Simulation summary

DD-PBE0 on HSE06 geometries run on α-gallium(III) nitride, interstitial Mo (Moᵢ), charge +3, spin 3/2, about Cs symmetry, nucleus: Ga with 4 N at 1.81 to 2.07 Å and 1 Mo at 2.44 Å, 2.44 Å from the atom with the most spin, mean of 2 alike (remark: the isotropic part lacks core polarization) finished: gallium-69 contact hyperfine constant = -29.8 MHz, b(⁶⁹Ga) (axial hf term, A∥ = a + 2b) = 2.72 MHz